DFT results

| Compound | Space group | System | Functional | Remark | Result |
|---|---|---|---|---|---|
| KAgF6 | R-3m | - | SCAN+rVV10 | - | E_form -1.6 eV atom⁻¹ |
| W3Ta | P4/mmm | fixed W3Mo cell | DFT (PBEsol) | - | N(E) within ~0.2 eV of EF 0.360 states/eV per atom; average Fermi velocity 8.100 10⁵ m/s |
| HgHCl | P1 | - | HSE06+D3(BJ) | - | electron effective mass m* 0.60 m_e |
| CaPtAu2 | P4/mmm | - | HSE06 hybrid DFT | - | E_form -0.6 eV atom⁻¹ |
| Ga2Al4N5P | P3m1 | - | DFT (PBEsol) | - | E_form -0.9 eV atom⁻¹ |
| Zr2Si2TeSe | P4mm | - | HSE06 hybrid DFT | without LO-TO splitting | highest optical phonon frequency at Γ 349 cm^-1 |
| B2SiGe3P2 | C2 | - | MACE-MPA-0 (machine-learned potential) | - | E_form 0.0 eV atom⁻¹ |
| Rb2SnCl2Br4 | C2/m | - | DFT (PBEsol) | - | static dielectric constant 8 |
| Al2HfN2 | R-3m | - | rVV10 | - | elastic stiffness constant C33 298.7 GPa; elastic stiffness constant C44 85.46 GPa; Poisson's ratio (Voigt–Reuss–Hill average) 0.231 |
| AgCd2GaSeS3 | Cm | - | DFT (PBEsol) | - | E_form -0.6 eV atom⁻¹ |
| NiF3 | Pm-3m | fixed TiF3 cell | MS1 | doubtful | net magnetization 0.2 μ_B/atom |
| LiAgGa2Se4 | I-4 | - | r2SCAN meta-GGA | - | directionally averaged hole effective mass (harmonic mean) 0.481 m_e |